Simulation summary

α-cristobalite SiO2(101) with 4.9 single silanols per nm², C atom (in C3H7Cl3MoO; bonded to 3 H and C; one of 2 alike) of the adsorbed product of the step O-MoCl4* + iPrOH → O-MoCl3(OiPr)* + HCl (earlier: MoCl5 binds at O-H and loses Cl as HCl), coverage 0.61 per nm² | r2SCAN ΔSCF on r2SCAN+rVV10 geometries (remark: not checked against measurements; the product may have lower forms) | core-level C 1s binding-energy shift (relative to C bonded to 3 H and C in gaseous iPrOH): -0.10 eV | initial-state part of the C 1s shift (relative to C bonded to 3 H and C in gaseous iPrOH): 0.81 eV | final-state (screening) part of the C 1s shift (relative to C bonded to 3 H and C in gaseous iPrOH): -0.91 eV
bare Ru(0001), C atom (bonded to 3 H and N; one of 2 alike) of intact adsorbed SiMe3(NMe2), coverage 0.99 per nm² | r2SCAN ΔSCF on r2SCAN+rVV10 geometries (remark: not checked against measurements) | C 1s core-level shift vs. C bound to 3 H and N in gas-phase DMATMS after adding the work function of the adsorbate-free surface: -0.57 eV | C 1s BE shift (initial-state only, adsorbate-free surface WF added, vs. C bound to 3 H and N in TMSDMA gas): 2.08 eV | core-hole screening contribution to the C 1s BE shift with respect to C bonded to 3 H and one N in the free Me3SiNMe2 molecule, with the pre-adsorption work function added: -2.65 eV